Simulation summary

Q: What does r2SCAN meta-GGA give for ordered Ba₀.₅Sr₀.₅Nb₂O₆ (P2/m) (remark: doubtful: the cell and its end members may not have kept one structure)?
A: The mixing energy relative to BaNb₂O₆ and SrNb₂O₆ in the Pbam structure is 3.582 meV/atom.